First-principles data

At the OFR2 level, LaIrGe in P63/mmc shows a density of states within about 0.4 eV of the Fermi level of 0.804 states/eV per atom.
According to DFT-r2SCAN, YGe2 in No. 70 has a density of states within about 0.4 eV of the Fermi level of 0.340 states/eV per atom.
At the DFT-HSE06 level, Mg2Ir5B2As in No. 127 shows a density of states within about 0.4 eV of the Fermi level of 0.189 states/eV per atom.
At the DFT-HSE06 level, a neutral ruthenium-on-iridium antisite (RuIr) in WMoRu4Ir2 in No. 38 (32 atoms per supercell) shows a density of states within about 0.4 eV of the Fermi level of 0.464 states/eV per atom.
At the DFT (LDA) level, a neutral hafnium vacancy defect (VHf) in Hf2NbC3 in No. 164 (24 atoms per supercell) shows a density of states within about 0.4 eV of the Fermi level of 0.311 states/eV per atom.
At the r²SCAN+SOC level, a neutral tellurium vacancy defect (VTe) (site 1 of 2) in Y8ZnP3Te4 in No. 166 (32 atoms per supercell) shows a density of states within about 0.4 eV of the Fermi level of 0.528 states/eV per atom.
At the MS1 level, LaRhAl11 in No. 2 shows a density of states within about 0.4 eV of the Fermi level of 0.384 states/eV per atom.
At the optB88-vdW level, Y3GaO in No. 221 shows a density of states within about 0.4 eV of the Fermi level of 0.590 states/eV per atom.